Within PET-OMat-S (machine-learned potential), a substitutional copper impurity at the silver site in Al2AgCo (P4/mmm) ((001) biaxial strain ε∥ = -3% (ordered-cell indexing), 1 of 8 sublattice sites) is found to have a substitution energy E_sub of -0.17 eV.
CdGeZn2Sn2O8 (C2/m) was studied in SevenNet-0 (machine-learned potential) (remark: doubtful: the cell and its end members may not have kept one structure), where its alloy formation enthalpy from the Imma parent compounds CdZnSnO4 and GeZnSnO4 equals -7.601 meV/atom.
Within PET-OMat-S (machine-learned potential), PdTeSe (C2/m) is found to have a volume of 22.9 Å³ per atom.
A neutral oxygen monovacancy in TaLaBa2O6 (R-3) (30 atoms per supercell) was studied in r²SCAN, where its average outward breathing displacement of the defect's nearest neighbours equals 0.008 Å and its largest host-atom relaxation distance equals 0.150 Å.